At the r²SCAN+rVV10 level, diarsenic trioxide (P4_2/n, no. 86) shows a d_NN(As–O) of 1.79 Å. According to DFT (r2SCAN), CaCoC (P2_1/c, no. 14) has an imaginary dielectric function ε_2 (interband only) at 0.5 eV of 22, an imaginary dielectric function ε_2 (interband only) at 0.75 eV of 32, an imaginary dielectric function ε_2 (interband only) at 1 eV of 24, an imaginary dielectric function ε_2 (interband only) at 1.25 eV of 23, an imaginary dielectric function ε_2 (interband only) at 1.5 eV of 18 and an imaginary dielectric function ε_2 (interband only) at 2 eV of 14. At the r²SCAN+rVV10 level, Na2MnSnSe4 (I-4) shows a net magnetization of 0.0 Bohr magnetons per atom. At the DFT (r2SCAN) level, ScNiPt2 (I4/mmm, no. 139) shows an unscreened Drude plasma frequency ħω_p of 4.50 eV, a ħω of the lowest plasmon of 11.89 eV, a solar absorptance of an opaque sample of 43 %, a VLT (10 nm film) of 18 % and a mean interband ε″ (800–2500 nm) of 27. At the DFT (r2SCAN) level, ScMgGaAl (Pmmm) shows a Sc 3d PDOS per atom integrated over occupied states of 2.1, a barycentre of the filled part of the Sc 3d band referenced to the Fermi energy of -1.65 eV, a Ga 4s PDOS per atom integrated over occupied states of 1.3, a barycentre of the filled part of the Ga 4s band referenced to the Fermi energy of -6.45 eV, a Ga 4p PDOS per atom integrated over occupied states of 2.7 and a barycentre of the filled part of the Ga 4p band referenced to the Fermi energy of -2.72 eV. At the DFT (r2SCAN) level, IrGe2 (Cmce, no. 64) shows an enthalpy of formation of -0.2 eV per atom. At the DFT (r2SCAN) level, La3BC2Br2 (Pnma) shows an enthalpy of formation of -1.2 eV per atom. At the DFT (r2SCAN) level, Mg3NiPt2In3 (P-62m, no. 189) shows a mean Bader atomic volume of magnesium of 6.0 Å³, a mean Bader atomic volume of nickel of 18.0 Å³, a mean Bader atomic volume of platinum of 30.3 Å³ and a mean Bader atomic volume of indium of 21.7 Å³. At the r²SCAN with spin–orbit coupling level, Na2HPO4·H2O (P-1) shows a SOC-induced valence-band spin splitting of 0.00 meV, a valence-band spin-splitting strength α_v of 0.00 eV Å, a conduction-band spin splitting Δ_c of 0.00 meV and a conduction-band spin-splitting constant α of 0.00 eV Å. At the DFT (r2SCAN) level, Cs2RbLaF6 (P2_1/c, no. 14) shows a compression modulus of 28 GPa. At the DFT (r2SCAN) level, MgPt2Cu (I4/mmm, no. 139) shows an absolute value of the nuclear quadrupole coupling constant of copper of 10.3 MHz and a max. NQR freq. (Cu) of 5.13 MHz. At the DFT (r2SCAN) level, YRuSi3 (I4mm, no. 107) shows a compression modulus of 130 GPa.